Calculated properties

crystal  case  method  remark  bond length d(Hf-O) [Å]  smallest bonded Hf–N distance [Å]  longest Hf–N bond length [Å]  shortest adsorbate–surface Hf–O distance [Å]  maximum Hf–O bond distance to the substrate [Å]  vertical offset Δz from the highest non-H atom of the pre-adsorption surface [Å]
hydroxylated hexagonal La2O3(0001), with 10.0 OH per nm²  Hf atom (in C4H13HfN2O; bonded to O and 2 N, and to 3 O of the surface) of the adsorbed product of the step O-Hf(NMe2)3* + H2O → O-Hf(NMe2)2(OH)* + HNMe2 (earlier: Hf(NMe2)4 binds at O-H and loses NMe2 as HNMe2), coverage 0.83 per nm²  r2SCAN+rVV10  one of several forms of this termination; the surface is metastable, as it has a lower form; the product may have lower forms  2.08  2.08  2.17  1.99  2.35  1.2